According to DFT (r2SCAN), the strontium nickel germanide SrNi₄Ge₂ [I4/mcm] has a heat of formation of -0.33 eV/atom.